Computed values

AlCr(BO3)2 (R-3), temperature: 300, grain: 20 by r²SCAN → relative weight of four-phonon processes in the scattering of heat-conducting phonons at 300 K (r2SCAN Boltzmann transport) 2.3 %, phonon mean free path at 50% cumulative lattice thermal conductivity at 300 K (BTE, r2SCAN) 57.9 nm